[LDA] antifluorite disodium selenide, uniaxial [001] strain of +2%: strain energy = 1.272 meV/atom, uniaxial stress (+ tensile, − compressive) = 0.835 GPa
[MACE-MPA-0 (machine-learned potential)] LaYAl2O6 (No. 44): lowest zone-center optical phonon frequency (negative if imaginary) = 50.08 1/cm
[GGA-PBE] niobium(IV) oxide (NbO2) (No. 61): calculated bandgap = 0.00 eV; vs experiment: NbO2 (I41/a): band gap 0.88 eV
[r²SCAN] Hf2N2O (No. 15), under biaxial strain of -2% in the (001) plane: lattice parameter along the a axis = 9.321 angstrom, cell length b = 5.276 angstrom, unit cell dimension c = 5.766 angstrom, ρ = 11.01 g/cc, mean nearest-neighbor separation = 2.056 angstrom, shortest O–X distance (X in the first shell) = 2.100 angstrom
[r²SCAN] CdSnO2 (No. 11): shortest O–X distance (X in the first shell) = 2.050 angstrom, d_max from O to its first coordination shell = 2.430 angstrom
[GW (G0W0@PBEsol)] YAlO3 (R-3c): calculated bandgap = 7.24 eV
[GGA-PBE] CsYOS (No. 25): average volume per atom = 30.6 Å³ per atom
[HSE06@PBE] InGaS2 (No. 160), at the lattice parameters of InGaSe2: calculated bandgap = 1.08 eV
[revTPSS] Nb6WC2O5 (No. 156) (remark: doubtful: it includes the strain energy of another functional's geometry): enthalpy of formation = -1.19 eV per atom
[GGA-PBEsol] GeSi2O6 (No. 5), uniaxial [001] strain of -1%: calculated lowest direct bandgap = 4.863 eV
[non-SCC DFTB (tight binding)] β-quartz silicon(IV) oxide, [1-100]–[11-20] shear strain: +2.25%: strain energy = 1.144 meV/atom, shearing stress (τ) = 1.256 GPa
[rVV10] Ba3Al2Pb2 (No. 71) (remark: doubtful: it includes the strain energy of another functional's geometry): enthalpy of formation = -0.45 eV per atom